Computed values

monoclinic AlGaIn2P4 (Cm), under biaxial strain of -1.2% in the (100) plane / AM05 / calculated E_g (direct): 1.216 eV